{"compound": "an O vacancy near the interface of SiO2 on Si(110)", "system": "5.0 Å into the amorphous SiO2 from interface 1, total charge 0, reaction: Si-Si + H2 → Si-H + H-Si", "method": "DFT (r2SCAN)", "remark": "one path at one site in one model; not checked against measurements", "energy of the initial state relative to the neutral site alone and H2 in the gas [eV]": 0.11, "energy of the transition state relative to the neutral site alone and H2 in the gas [eV]": 2.13, "energy of the final state relative to the neutral site alone and H2 in the gas [eV]": -0.44}